Computed values

* amorphous InGaZnO4 of low density (4.75 g/cm³), O atom (bonded to 1 In, 1 Ga and 2 Zn at 1.88 to 2.42 Å), defect-free, quenched sample 2: HSE06 on r2SCAN geometries (remark: such values missed their lab check; a learned potential made the glass) ¹⁷O quadrupole coupling constant (C_Q) 2.69 MHz